DFT results

Crystal, Case, Theory, Result
the gas-phase reaction Ag(hfac)(OH2) → Ag(hfac) + H2O, hfac: hexafluoroacetylacetonato, PBE0-D3(BJ), Ag-O distance to the leaving ligand in the reactant 2.288 Å; total Wiberg-Mayer bond order to the leaving ligand 0.19; relaxed force constant of the bond that breaks 51 N/m; Bader charge on the leaving ligand in the reactant 0.08 e; electronic dissociation energy to unrelaxed fragments 73 kJ/mol
gas-phase reaction Ag(OEt) → Ag + OEt, -, PBE0-D3(BJ), Ag-O distance to the leaving ligand in the reactant 2.028 Å; total Wiberg-Mayer bond order to the leaving ligand 0.65; relaxed force constant of the bond that breaks 192 N/m; Bader charge on the leaving ligand in the reactant -0.55 e; electronic dissociation energy to unrelaxed fragments 168 kJ/mol
gas-phase reaction Ag(hfac) → Ag + hfac, hfac: hexafluoroacetylacetonato, PBE0-D3(BJ), Ag-O distance to the leaving ligand in the reactant 2.201 Å; total Wiberg-Mayer bond order to the leaving ligand 0.43; Bader charge on the leaving ligand in the reactant -0.75 e; electronic dissociation energy to unrelaxed fragments 307 kJ/mol
gas-phase reaction Ag(tfac) → Ag + tfac, tfac: trifluoroacetylacetonato, PBE0-D3(BJ), Ag-O distance to the leaving ligand in the reactant 2.186 Å; total Wiberg-Mayer bond order to the leaving ligand 0.46; Bader charge on the leaving ligand in the reactant -0.73 e; electronic dissociation energy to unrelaxed fragments 296 kJ/mol